HSE12s run on Hf4C3S (space group R-3m), neutral C-on-S antisite, 32-atom cell finished: density of states N(E) averaged over approximately E_F ± 0.4 eV = 0.186 states/eV per atom
HSE run on monoclinic FeOs2RuAl8 (space group Pm, #6) finished: density of states N(E) averaged over approximately E_F ± 0.4 eV = 0.209 states/eV per atom, spin polarization ratio near the Fermi energy = 4.35 %, largest local magnetic moment (spin contribution) = 2.311 Bohr magnetons
GGA-PBEsol run on Mo2Ga2C (space group P63/mmc), Ir substituting for Mo, 1 in 16 finished: density of states N(E) averaged over approximately E_F ± 0.4 eV = 0.411 states/eV per atom
optB86b-vdW run on β-W finished: density of states N(E) averaged over approximately E_F ± 0.4 eV = 0.439 states/eV per atom
GGA-PBEsol run on Ni3AgAl4 (space group P4/mmm), Fe substituting for Ni (site 1 of 2), 1 in 12 finished: density of states N(E) averaged over approximately E_F ± 0.4 eV = 0.377 states/eV per atom, spin polarization ratio near the Fermi energy = 1.03 %, total magnetization of the cell = 1.159 Bohr magnetons, largest local magnetic moment (spin contribution) = 0.980 Bohr magnetons
HSE run on trigonal Y3Bi2S (space group P-3m1, #164), Fe on the Bi site (Fe_Bi), site fraction 1/8 finished: density of states N(E) averaged over approximately E_F ± 0.4 eV = 0.293 states/eV per atom
r2SCAN+rVV10 run on HfZr2TiN4 (space group P-6m2), W substituting for Ti, 1 in 4 finished: density of states N(E) averaged over approximately E_F ± 0.4 eV = 0.306 states/eV per atom
optB88-vdW run on monoclinic WTi8CrC10 (space group C2/m, #12) finished: density of states N(E) averaged over approximately E_F ± 0.4 eV = 0.286 states/eV per atom, spin polarization ratio near the Fermi energy = 12.60 %, largest local magnetic moment (spin contribution) = 1.651 Bohr magnetons